formula	space group	case	theory	result
CaMn6O8	Fm-3m, cubic	-	PBE+U	lattice constant a 9.668 Å
ordered W0.5Mo0.5N	P-3m1, trigonal	+2.4% (0001) biaxial strain	DFT-PBEsol	lattice constant a 2.895 Å; lattice constant c 5.612 Å; density 12.55 g/cm³; mean distance to the nearest neighbour 2.179 Å; shortest distance from W to its first shell of neighbours 2.177 Å; longest distance from W to its first shell of neighbours 2.177 Å